DFT results

crystal & space group & case & functional & remark & result \\
\hline
Ru3TiP2 & Pmc21, orthorhombic & neutral antisite Ru on the P sublattice (next to 8 Ru and 1 Ti), cell size N_atoms = 24 & r²SCAN & - & mean density of states in a window of roughly ±0.4 eV centred on E_F 0.494 states/eV per atom \\
Ba6SiGeO2 & I-42m, tetragonal & - & HSE06 & - & computed E_gap 0.34 eV \\
YAgOSe & R-3m & (11-20) surface, 9.9 Å film & LDA & - & E_vac − E_CBM 4.23 eV \\
In2BiO5 & C2/c & - & PBEsol & - & lowest optical-branch frequency at the BZ center (negative for an imaginary mode) -272.8 cm⁻¹ \\
Cr8V & I4/mmm, tetragonal & - & PBEsol & - & E_form -0.04 eV per atom \\
AlP3(10-11) slab & R-3m, rhombohedral & 10.2 Å thick & HSE06 & - & computed smallest valence-to-conduction band gap at the same k-point 1.509 eV \\
NiCo3Zr4Ge4 & I-42m, tetragonal & - & r²SCAN & - & mean density of states in a window of roughly ±0.4 eV centred on E_F 0.516 states/eV per atom; spin polarisation of the electronic states near the Fermi level -9.90 %; maximum local spin moment 1.087 Bohr magnetons \\
Hg4SiSe6 & Cc, monoclinic & Ge atom occupying a Si lattice site, 1 of 4 replaced & PBEsol & - & substitutional energy 0.67 eV \\
L12-ordered PtFe3 & - & - & PBEsol+DMFT & - & largest lasting magnetic moment of any d shell in the paramagnetic regime 1.937 Bohr magnetons; highest instantaneous on-site magnetic moment of the d electrons 2.472 Bohr magnetons \\
MoReNb4 & P2/m, monoclinic & - & optPBE-vdW & - & mean density of states in a window of roughly ±0.4 eV centred on E_F 0.645 states/eV per atom \\
Cu3O2F2 & P21/c & (010) surface, 9.0 Å film & HSE06 & - & E_surf 0.72 J m-2 \\
SnOsNbLi(110) slab & F-43m, cubic & 8.9 Å thick & HISS & doubtful: it includes the strain energy of another functional's geometry & E_surf 2.38 J m-2 \\
Fe2Cs6O5 & Cm, monoclinic & - & TASK & - & computed largest spacing between adjacent energy levels near the Fermi level 2.557 eV; computed HOMO-LUMO gap 2.557 eV \\
In4SbSe3(100) slab & I4/mmm, tetragonal & 11.8 Å thick & r2SCAN+D3(BJ) & - & mean density of states in a window of roughly ±0.2 eV centred on E_F 0.317 states/eV per atom \\
Cd4Mg2SeTe5 & P3m1, trigonal & - & r²SCAN & - & unit cell dimension a 4.569 Å; c-axis lattice parameter 22.29 Å \\
AlCo2Ta & Fm-3m, cubic & As atom occupying a Co lattice site, 1 of 16 replaced & HSE06 & - & substitutional energy 1.84 eV \\
FeNb5(100) slab & Cmmm, orthorhombic & 9.1 Å thick & r²SCAN & - & computed E_gap 0.00 eV \\
ZnCoIr2(100) slab & I-4m2, tetragonal & 3.7 Å thick & r²SCAN & - & magnetic moment 0.43 μB per atom \\
SnPdF6 & P-31c, trigonal & Bi atom occupying a Pd lattice site, 1 of 6 replaced & r²SCAN & - & mean density of states in a window of roughly ±0.4 eV centred on E_F 0.481 states/eV per atom \\
Hf3Te & P1 & neutral Hf vacancy (next to 10 Hf and 3 Te), 32-atom cell & r²SCAN & - & mean density of states in a window of roughly ±0.4 eV centred on E_F 0.663 states/eV per atom \\
CuSiO3 & P21/m, monoclinic & Hf atom occupying a Cu lattice site, 1 of 6 replaced & optPBE-vdW & not the ground state & total spin magnetic moment of the cell 3 Bohr magnetons; maximum local spin moment 0.515 Bohr magnetons \\
Ru3TiSc2Si3 & Amm2, orthorhombic & - & MACE-MPA-0 (machine-learned potential) & - & bulk modulus B 159 GPa \\
NiCo4(100) slab & C2/m, monoclinic & 10.6 Å thick & PBEsol & - & magnetic moment 1.47 μB per atom \\
SnNa2ICl3 & Amm2, orthorhombic & - & HSE06 & - & energy relative to the composition-weighted average of Na2SnI4 and Na2SnCl4 in their Cmmm forms -1.252 meV atom⁻¹ \\